First-principles data

| formula | case | theory | remark | N 1s binding energy shift with respect to N bound to 2 C and one Si in gaseous tris(dimethylamino)silane [eV] |
|---|---|---|---|---|
| OH-terminated α-cristobalite SiO₂(101) bearing 4.9 single Si–OH groups per square nanometer | N atom (in C4H15HfN2O3Si; bonded to 2 C and Si) of the adsorbed product of the step Hf-O-H* + SiH(NMe2)3 → Hf-O-SiH(NMe2)2* + HNMe2 (earlier: HfCl4 binds at O-H and loses Cl as HCl, then H2O replaces the grafted group's Cl with OH, releasing HCl (three times)), coverage 0.61 × 10¹⁴ cm⁻² | PBEsol ΔSCF on r2SCAN+rVV10 geometries | not checked against measurements; the product may have lower forms | 0.51 |